DFT results

r²SCAN predicts that tetragonal Co$_4$GdCaAs$_4$(001) (P4/mmm) has a specific surface energy of 0.82 J/m2.
r²SCAN gives tetragonal HgAc$_5$CI (I4mm) a V/N of 36.0 Å³/atom.
a learned potential, on a structure that the potential relaxed and DFT didn't predicts that Ag2B4O7 (I41cd) has a MLIP-relaxed volume (no DFT relaxation) of 10.47 Å³/atom, an E$_f$ (MLIP energy and geometry, not DFT-relaxed) of -2.113 eV per atom and a ΔE$_{MLIP}$ vs. competing phases (MLIP-relaxed, not DFT-relaxed) of 22 meV/atom.
G0W0@HSE06 with spin-orbit coupling gives cubic AlLiGe$_7$ (P$\bar{4}$3m) (start: HSE06) a class margin from G₀W₀ quasiparticle energies of 0.51 eV and an E$_{inv}$ (G0W0, negative for inverted bands) of 0.51 eV.
r²SCAN predicts that trigonal Ta$_2$Zn$_4$O$_9$ (P$\bar{3}$c1) has a B$_0$ of 178 GPa.
r2SCAN+U gives monoclinic CuLiO$_2$ (P2$_1$/c) a calculated density of 4.65 g/cm3 and an energy relative to competing phases of 52 meV/atom.
r2SCAN+rVV10 gives hexagonal ordered Ge$_{0.5}$Si$_{0.5}$As (P6$_3$mc) a magnetization M of 0.00 μB/atom.
r²SCAN predicts that tetragonal BiMg$_2$I (I$\bar{4}$2d) has a V/N of 37.4 Å³/atom.
the Boltzmann equation for a metal (r2SCAN, scaled by Ziman's formula, with PBEsol's spin-orbit correction) gives tetragonal Au$_4$Ag$_3$Pd$_5$ (P$\bar{4}$m2) (spin-orbit: if heavy) a ρ$_{ph}$(77 K) from Ziman's formula (r2SCAN, with any SOC correction) of 0.72 μΩ·cm.
r2SCAN+U gives Pt2TiO6 (Pbcn) a relative weight of four-phonon processes in the scattering of heat-conducting phonons at 300 K (r2SCAN+U Boltzmann transport) of 2.4 %.
PBEsol, with HSE06's band energies predicts that tetragonal Al$_2$GeTe (I$\bar{4}$2d) (carriers: holes) has a μ$_p$ along the axis of maximum hole mobility, from full matrix elements of 430 cm2/V·s, a basal-plane hole mobility (tetragonal, trigonal or hexagonal crystal) of 430 cm2/V·s, a hole mobility μ$_h$ along the tetragonal, trigonal or hexagonal c axis of 290 cm2/V·s, a density-of-states-mass-weighted hole mobility of 89 cm2/V·s, a momentum scattering time of holes of 99 fs and an abs(S) at n$_h$ = 10¹⁸ cm⁻³ (same model) of 330 μV/K.
HSE06 with spin-orbit coupling where it matters gives Ge2TeI2 (R-3m) (carriers: both) an effective mass of electrons of 0.39 m_0.
r2SCAN+rVV10 predicts that Ag3Sn (Pm-3m) has a B$_0$ of 96 GPa.
r²SCAN predicts that Pd5GaAs (P4/mmm) has a V/N of 15.4 Å³/atom.
harmonic phonons (r2SCAN+U, with PBEsol+U's Born charges) gives monoclinic NiNa$_4$O$_3$ (Cc) (element: Ni) a lowest q = 0 optical phonon wavenumber at the r2SCAN+U level (negative for an unstable mode) of 57 cm-1, a highest Γ-point phonon frequency without LO-TO splitting (r2SCAN+U) of 569 cm-1, a lowest phonon frequency at cell-doubling wave vectors (r2SCAN+U, negative if imaginary) of 49 cm-1, a frequency of the most unstable phonon mode from r²SCAN+U (negative, or 0 if all modes are stable) of 0 cm-1, a maximum phonon frequency ω$_{max}$ calculated with r²SCAN+U of 611 cm-1 and an average phonon frequency (r2SCAN+U) of 260 cm-1.
r²SCAN gives orthorhombic TcReB$_4$ (Pmm2) a V/N of 9.1 Å³/atom.